First-principles data

Cd2Zn2Hg2S5Te in P1 | HSE | mean distance from Hg to its 4 nearest neighbours: 2.604 Å
HgZn7Se2Te4S2 in P1, no. 1 | GGA-PBEsol | mean distance from Hg to its 4 nearest neighbours: 2.657 Å